{"compound": "an O vacancy in amorphous InGaZnO4 (cooled at 3 K/ps)", "system": "168-atom sample no. 2", "method": "r2SCAN + transition-state theory", "remark": "a learned potential made the glass; not checked against measurements; corrected for the glass's own relaxation", "log10 of the defect's diffusivity in cm²/s (charge +2, at 100 °C)": -18.0, "log10 of the defect's diffusivity in cm²/s (charge +2, at 200 °C)": -14.2, "log10 of the defect's diffusivity in cm²/s (charge +2, at 300 °C)": -11.8, "log10 of the defect's diffusivity in cm²/s (charge +2, at 400 °C)": -10.0}